Calculated properties

| formula | space group | case | functional | remark | result | expt. |
|---|---|---|---|---|---|---|
| (La, Al) co-substituted perovskite SrTiO3 (1 La on Sr sites and 1 Al on Ti sites per 4 formula units) | - | lowest arrangement found, (001) film clamped to the lattice of SrRuO3, space group P1, pseudocubic axes a ≤ b, single domain at 0 K and fixed strain | PBEsol | the same calculation in r2SCAN+rVV10 missed its lab check; a very soft mode makes the permittivity uncertain normal to the film; for one orientation of the dopants; the cell is polar, so this may be a frozen ferroelectric's response; omits the quantum motion that keeps real SrTiO3 non-polar | average static permittivity ⟨ε_s⟩ 280; total (electronic + ionic) out-of-plane dielectric constant 63.5; a-axis static dielectric constant 163; static dielectric constant along b 610; ε_c(0) 63.4 | - |
| protonolysis reaction Ni(CH2CHCH2)2(g) + HCl(g) → Ni(CH2CHCH2)Cl(g) + CH3CHCH2(g) | - | - | transition-state theory with Eckart tunneling on ωB97M-V//ωB97X-D3(BJ) | this method missed its lab check on rates | log10 of the fraction of collisions leading to reaction at 100 °C (high-pressure limit) -9.4; log10 of the fraction of collisions leading to reaction at 200 °C (high-pressure limit) -8.3; log10 of the fraction of collisions leading to reaction at 300 °C (high-pressure limit) -7.4; log10 of the fraction of collisions leading to reaction at 400 °C (high-pressure limit) -6.9 | - |
| α-cristobalite SiO2(101) with OSiMe3 and OH coverages of 2.4 and 2.4 nm⁻² | - | Hf atom (in Cl3Hf; bonded to 3 Cl, and to O of the surface) of the adsorbed product of the step O-H* + HfCl4 → O-HfCl3* + HCl, coverage 0.61 per nm² | r²SCAN+rVV10 | one of several forms of this termination; the product may have lower forms | minimum Hf–Cl bond length 2.30 Å; longest Hf-Cl bond distance 2.34 Å; Hf–O(surf) bond length 1.91 Å; height along the surface normal, measured from the adsorbate-free slab's topmost heavy atom -1.6 Å | - |
| hydrogen-passivated silicon (110) surface outside the reaction site | - | reaction GeCl4(g) → GeCl3* + Cl* (dissociative adsorption) at two bonded surface atoms (bare Si and bare Si), 1.25 nm² cell | rev-vdW-DF2//r²SCAN+rVV10 | r2SCAN+rVV10 missed its lab check on barriers | barrier height referenced to the adsorbed state 0.05 eV; ΔE‡ measured from the infinitely separated reactants -0.33 eV; reverse activation energy 2.50 eV; E_a,overall (largest energy increase from any state to a later one) 0.05 eV | - |
| monoclinic HfO2 | P21/c | W on Hf's site, charge 0, spin 1, about C1 symmetry, nucleus: Hf with 7 O at 2.05 to 2.24 Å, 3.42 Å from the atom with the most spin | r²SCAN on HSE06 geometries | hardly checked against measurements for such a metal; the isotropic part lacks core polarization | isotropic hyperfine coupling constant of ¹⁷⁷Hf 5.30 MHz; b(¹⁷⁷Hf) in A∥ = a + 2b 0.19 MHz | - |
| hexagonal lanthanum sesquioxide | P-3m1 | B_i, with the pure elements as reservoirs | rev-vdW-DF2 with HSE06 band edges | a lower state may be missing; not checked against measurements | ΔH_f (E_F = E_VBM + E_g/2) -0.05 eV; lowest-formation-energy charge state at midgap 3 e | - |
| H-passivated Ge(001)-(2×1) | - | reaction SiH2Cl2(g) + H* → SiHCl2* + H2(g) (exchange with a surface group; the two bonds swap partners) at a surface Ge atom, 2.56 nm² cell | RPBE//r²SCAN+rVV10 | not checked against measurements | ΔE_ads before reaction (negative if bound) 0.24 eV; energy of reaction between isolated reactants and isolated products 0.05 eV; E(adsorbed products) − E(separated reactants), before desorption 0.16 eV; ΔE_des of the gaseous product -0.11 eV | - |
| the aqueous cleavage of the Si-O bond of Si(OH)2F-OSiH3 (a cluster model of SiO2) by acetic acid | - | 3 further explicit waters, etchant at 1 mol/L, associative path | LC-ωPBE-D3(BJ)/SMD//B3LYP-D4 | this method missed its lab check; in ωB97M-V/SMD it lies below a neighboring minimum, so is no barrier from that side | free energy of activation from the separated reactants to the first transition state at 25 °C (Si–O bond formation with 2 hydrogen transfers) 39.9 kJ mol⁻¹; Gibbs energy ΔG of transition state 2 (transfer of hydrogen) relative to the infinitely separated reactants at 25 °C 65.7 kJ mol⁻¹ | - |
| amorphous InGaZnO_x (In/Ga/Zn molar ratio 2/1/2) | - | Ga atom (bonded to 5 O; 3.49 Å from the defect) at interstitial H (charge -1; as H on metal; nearest metals Ga at 1.6 Å, Ga at 2.1 Å, Zn at 2.9 Å, Ga at 3.2 Å and Ga at 3.2 Å) | HSE06 on r²SCAN geometries | such values missed their lab check; a learned potential made the glass; usually not the lowest form at this charge | ⁷¹Ga quadrupolar coupling constant C_Q 19.1 MHz | - |
| dissociation of adsorbed PO into adsorbed O and P on Al/Rh-terminated RhAl(110) | - | - | harmonic transition-state theory on rev-vdW-DF2 | this method missed its lab check on barriers | base-10 logarithm of the forward reaction rate constant in s⁻¹ at 200 °C 7.1; base-10 logarithm of the forward reaction rate constant in s⁻¹ at 300 °C 8.1; base-10 logarithm of the forward reaction rate constant in s⁻¹ at 400 °C 8.8; log10 k_b (s⁻¹ per site, unit coverages) at 300 °C 8.0 | - |
| molybdenum (Mo) | Im-3m | in shear on (001) along [100], other stresses relaxed | PBEsol | - | Cauchy shear stress τ under 21% shear deformation 20.8 GPa; Cauchy shear stress τ under 22.8% shear deformation 21.7 GPa; Cauchy shear stress τ under 24.5% shear deformation 22.0 GPa; Cauchy shear stress τ under 26.2% shear deformation 21.4 GPa; Cauchy shear stress τ under 28% shear deformation 19.4 GPa | - |
| ZrC | Fm-3m | (110) surface, 16.7 Å slab, with a stepped cut in a cell of 4.71 × 6.66 Å | r2SCAN | - | work function Φ 3.73 eV | ZrC (Fm-3m): work function 3.8 eV |
| gas-phase reaction [GaH2(OEt)]2 → 2 GaH2(OEt) | - | - | PBE0-D3(BJ) | not checked against measurements | dissociation enthalpy at 298 K 186.4 kJ mol⁻¹; ΔS(298 K, 1 bar) for the reaction 206 J/(mol K) | - |
| clean Ru(0001) surface | - | tricarbonyl(trimethylenemethane)ruthenium adsorbed on a full inhibitor layer of isopropanol (bound by iPrOH → C3H7O* + ½ H2; 3.8 per nm²), less one molecule per cell,, 1.57 nm² cell | r²SCAN+rVV10 | not checked against measurements; the inhibitors move aside, over an unknown barrier | energy of molecular adsorption, with negative values meaning bound -3.17 eV | - |
| β-trisilicon tetranitride | P63/m | C_i, charge 0, spin 1, about Cs symmetry, nucleus: Si with 3 N at 1.71 to 1.74 Å and 1 C at 1.86 Å, 2.35 Å from the atom with the most spin | PBEsol on HSE06 geometries | the isotropic part lacks core polarization | ²⁹Si a_iso -41.5 MHz; ²⁹Si anisotropic hyperfine parameter b (with A∥ = a + 2b) -3.80 MHz | - |
| product complex of the gas-phase protolysis Rh(CH2CHCH2)3 + (CH3)3CNH2 → Rh((CH3)3CNH)(CH2CHCH2)2 + CH3CHCH2 | - | singlet | ωB97X-D3(BJ) | - | r_H–C (bond formed during the reaction) 1.10 Å; Mayer bond order of the H–C bond formed in the reaction 0.96 | - |
| hafnium(IV) silicate (HfSiO4) | I41/amd | B diffusing interstitially, path: the lowest for long-range travel along one line, charge +3 | r2SCAN | not checked against measurements | energy barrier to migration with the cell volume changed hydrostatically by -1.5% 0.572 eV; energy barrier to migration with the cell volume changed hydrostatically by +1.5% 0.497 eV; migration barrier E_m (ε_biaxial = -2%, (001) plane) 0.653 eV; migration barrier E_m (ε_biaxial = +2%, (001) plane) 0.422 eV; E_m under [100] uniaxial stress at -1% strain (most favourable orientation) 0.554 eV; E_m under [100] uniaxial stress at +1% strain (most favourable orientation) 0.496 eV | - |
| clean W(110) surface | - | pentakis(dimethylamido)tantalum adsorbed on a full inhibitor layer of acetylacetone (enol) (bound by Hacac → C5H7O2* + ½ H2; 2.7 per nm²), 1.48 nm² cell | rev-vdW-DF2//r²SCAN+rVV10 | not checked against measurements | energy of molecular adsorption, with negative values meaning bound -0.66 eV | - |
| In2O3 in the amorphous phase | - | O atom (neighbours In at 1.99 Å (which has 5 O), In at 2.06 Å (6 O), In at 2.11 Å (6 O)), defect-free, quenched sample 3, 1 eV broadening, energy scale calibrated to ZnO's measured peak | r²SCAN with half a core hole | not checked against measurements; a learned potential made the glass | peak absorption cross section at the oxygen K edge (1st peak out of 5) 0.98 Mb; O K-edge XANES peak height (absolute cross section, 2nd of 5 peaks) 0.75 Mb; O K-edge XANES peak cross-section (peak 3 of 5) 0.96 Mb; O K-edge XAS intensity at the top of peak 4 of 5 (as a cross section) 0.91 Mb; O K-edge XAS intensity at the top of peak 5 of 5 (as a cross section) 0.46 Mb | - |
| elementary step SiH3OC(CH3)(CHC(CH3)(O))(ads) → acac(ads) + SiH3(ads) on the Ir(211) surface | - | acac: acetylacetonate | harmonic transition-state theory on RPBE//rev-vdW-DF2 | a lower, chelated state may have been missed; the path may rise further; the barrier may be far too high, as the path may not begin at the reactant's lowest pose; it probably has a faster way to split; only an estimate, as no saddle converged; a reactant or product has no intact minimum; further bonds break past the saddle | base-10 logarithm of the forward reaction rate constant in s⁻¹ at 200 °C 9.2; base-10 logarithm of the forward reaction rate constant in s⁻¹ at 300 °C 9.8; base-10 logarithm of the forward reaction rate constant in s⁻¹ at 400 °C 10.3 | - |
| a-InGaZnO4 obtained at a quenching rate of 270 K ps⁻¹ | - | In atom (bonded to 6 O; 3.89 Å from the defect) at interstitial H (charge -1; as H on metal; nearest metals Zn at 1.7 Å, In at 1.8 Å, Ga at 2.5 Å, Zn at 3.3 Å and Zn at 3.3 Å) | LAK on r²SCAN geometries | such values missed their lab check, which had only other elements; a learned potential made the glass; usually not the lowest form at this charge | ¹¹⁵In nuclear quadrupole coupling constant (C_Q) 209 MHz | - |
| SnMo6S8 | R-3 | r2SCAN structure | r²SCAN + SOC + Boltzmann transport with a constant mean free path | not checked against measurements | [ρ(B) − ρ(0)]/ρ(0) (orbital, B ⊥ J, mean of three axes, Bλ = 100 T nm) 1.6 %; [ρ(B) − ρ(0)]/ρ(0) (orbital, B ⊥ J, mean of three axes, Bλ = 1000 T nm) 50 %; longitudinal orbital MR ratio [ρ(B) − ρ(0)]/ρ(0) at Bℓ = 100 T nm, three-axis mean 0.91 %; longitudinal orbital MR ratio [ρ(B) − ρ(0)]/ρ(0) at Bℓ = 1000 T nm, three-axis mean 21 % | - |
| [NbO(C2H6O7P2)(OH)(H2O)2] in water | - | distorted octahedral, singlet, ligand bound by 2 phosphoryl O, protonated at alcohol O and phosphoryl O ×2; ligand, in any protonation state: 1-hydroxyethane-1,1-diphosphonate | ωB97M-V/SMD//B3LYP-D4 with no outer waters | - | lowest Wiberg bond order from Nb to the ligand's phosphoryl O 0.49; highest Wiberg bond order from Nb to the ligand's phosphoryl O 0.63; Nb–oxo Wiberg bond index 1.89; WBI of the Nb–O(hydroxide) bond 0.95; minimum Nb–water Wiberg bond order 0.19; largest Wiberg index between niobium and any aqua ligand 0.34 | - |
| C_N substitutional defect at the 180° DW on (10-10) in wz-AlN | - | the zigzag inversion boundary IDB*, at +2% biaxial strain across the polar axis, charge -1, one defect per 93 Å² of wall, wall moving held flat | PBEsol on r²SCAN+rVV10 geometries | not checked against measurements; uncorrected for its images' field, which can attract the wall | energy barrier for the domain wall to step through the defect in the easier direction 2.161 eV; E_a for the wall step through the defect, harder direction 2.188 eV; maximum cumulative energy rise as the domain wall passes the defect, easier direction 2.336 eV; E_a for domain-wall motion past the defect (overall, hard direction) 2.356 eV | - |